Computed values

PBE run on B2 GaIr finished: bulk modulus B0 = 219 GPa
r²SCAN run on La3Te4 (C2/m) finished: net magnetic moment μ = 0.00 μB per atom
r²SCAN run on KO₆TaW (R3) finished: calculated smallest direct gap = 2.96 eV
r²SCAN run on Ba₂H₄Pd (Pnma) finished: V/N = 16.9 Å³/atom
r2SCAN+U run on CrF₃Ir₂MnO₅ (P2₁/c) finished: shear modulus G = 71 GPa, modulus of elasticity = 187 GPa
r²SCAN run on CaO₆U₂ (C2/c) finished: V/N = 13.0 Å³/atom
r²SCAN run on CsLiSO₄ (cesium lithium sulfate) (F-43m) finished: volumetric mass density = 3.29 g/cm3, signed distance to the hull of all other phases (positive above) = 10 meV per atom, atomization energy per atom = 4.42 eV per atom
PBE run on HfSi₂Ta₄Zr (I-4m2) finished: formation enthalpy = -0.47 eV per atom
PBE run on CuGaNd (Pnma) (remark: 4f moments left out) finished: net magnetic moment μ = 0.00 μB per atom
r²SCAN run on CaO₅PbSi (P-1) finished: calculated band gap = 2.29 eV
r2SCAN+rVV10 run on Bi₂I₁₀Sn₃Sr₂ (R-3m) finished: volumetric mass density = 5.21 g/cm3, signed distance to the hull of all other phases (positive above) = 27 meV per atom, atomization energy per atom = 2.93 eV per atom
r²SCAN run on CaMo2O7 (Cmme) finished: formation enthalpy = -2.44 eV per atom
r²SCAN run on Ga₂Ti (Cmmm) finished: formation enthalpy = -0.48 eV per atom
PBEsol run on Ba₂CoNbO₆ (Fm-3m) finished: V/N = 12.3 Å³/atom
r²SCAN run on NaVO₃ (sodium metavanadate) (C2/c) finished: calculated smallest direct gap = 2.66 eV
r2SCAN+rVV10 run on AcKO₆Tc₂ (P4/mmm) finished: V/N = 12.6 Å³/atom